| Crystal | Symmetry | Method | Volume [Å³ per atom] |
|---|---|---|---|
| CLiSc | #62 | HSE06 | 11 |